Calculated properties

PBE run on ordered In0.4Al0.6P (#44), biaxial ε_∥ = -2%, (100) plane finished: calculated minimum vertical band gap = 1.224 eV